First-principles data

formula  symmetry  case  theory  result
CrIrGa  P3m1  -  MACE-MPA-0 (machine-learned potential)  GH 62.53 GPa; aggregate Young's modulus Y (VRH) 167.1 GPa; second-order elastic constant C11 268.0 GPa; second-order elastic constant C12 123.8 GPa; second-order elastic constant C13 104.8 GPa; second-order elastic constant C33 325.1 GPa
CsICl₆  R-3  -3% biaxial strain in the (0001) plane  r²SCAN  atomic volume 30 Å³ per atom
YNiCu  Pmma  +2% biaxial strain in the (100) plane  GGA-PBEsol  atomic volume 17 Å³ per atom
LiAgIn₂Se₄  Ama2  -  SevenNet-0 (machine-learned potential)  polycrystalline transverse sound velocity 1.404 km s⁻¹; Debye temperature ΘD from the average sound velocity 154.7 K
GeGaBiSe  P3m1  -  HSE06+D3(BJ)  atomic volume 27 Å³ per atom
Mg₄LaAl₃  P4/mmm  -  r²SCAN  crystallographic density Dx 2.729 g/cm^3; avg. NN distance rNN 2.817 Å; cell parameter a 4.599 Å; lattice parameter c 9.122 Å; average first-shell bond length around the Al site 2.751 Å
YSc₂ZnN  P4/mmm  -  r²SCAN  incompressibility 102 GPa
CsCdAlP2  C2/m  -  r²SCAN  ⟨d⟩ from the Al site to its 6 NNs 2.648 Å